1. intermetallic Ti2TaAl3 (Cmmm, No. 65): DFT-PBEsol density of states within about 0.4 eV of the Fermi level 0.678 states/eV per atom
2. Sr6S5Se (C2/m): DFT-PBEsol transverse speed of sound in a polycrystal 2.932 km/s, elastic Debye temperature 322.0 K
3. ordered Cu2CdSiTe1.5S2.5 (Pm, No. 6): DFT-HSE06 mean distance from S to its 4 nearest neighbours 2.373 Å, mean distance from Te to its 4 nearest neighbours 2.608 Å
4. intermetallic YNiSn (P-62m, No. 189), (10-10) surface plane, 18.7 Å thick layer: DFT-r2SCAN work function 3.3 eV
5. In2AlP3 (Pm): DFT-r2SCAN calculated widest gap near the Fermi level 1.741 eV, calculated gap between filled and empty levels 1.741 eV
6. InAl3P4 (R3m): DFT-HSE06 calculated widest gap near the Fermi level 1.851 eV, calculated gap between filled and empty levels 1.851 eV
7. WCrB (Immm), (100) surface, 4.6 Å film: DFT-PBEsol work function 4.6 eV
8. AlB3As4 (R3m, No. 160), (11-20) surface plane, 8.7 Å thick layer: r²SCAN+SOC (remark: doubtful: it includes the strain energy of another functional's geometry) surface energy 0.9 J/m²